First-principles data

NbAl3 in I4/mmm, D022 structure, in shear on (001) along [110], other stresses relaxed by r²SCAN => relative volume change at 1.4% shear strain 0.0 %, relative volume change at 3.5% shear strain 0.1 %, relative volume change at 7% shear strain 0.4 %, relative volume change at 10.5% shear strain 1.0 %, relative volume change at 14% shear strain 1.7 %, relative volume change at 17.5% shear strain 2.5 %
m-HfO2(001)/a-SiO2 heterostructure, Hf atom (bonded to 4 O at 1.95 to 2.24 Å and 1 Hf at 3.16 Å; 1.7 Å from the defect's centre; 1.0 Å into the monoclinic HfO2 from the interface) at an O vacancy (charge -1; spin moment 1 μB; 0.8 Å into the monoclinic HfO2 from the interface) in a stack by PBEsol ΔSCF on HSE06 geometries (remark: atoms' shifts narrowly missed their lab check; one small model of the interface; the mean of any spin-split line; includes a move of the unpaired electrons, which photoemission may not show; the frozen core made Hf's shifts 21% too large in test molecules) => Hf 4f BE shift vs. the same atom without the defect -1.18 eV